First-principles data

Formula	Symmetry	Case	Theory	Remark	ΔE_f [eV]
Co8NbZr3	Cm	neutral Zr-on-Co antisite defect (site 4 of 4), 36-atom simulation cell, with respect to the elemental phases	PET-OMat-S (machine-learned potential)	-	1.12
SnPd5Si	P4/mmm	neutral Pd vacancy defect (12-fold site), 28-atom simulation cell, with respect to the elemental phases	HSE06	doubtful: it includes the strain energy of another functional's geometry	1.59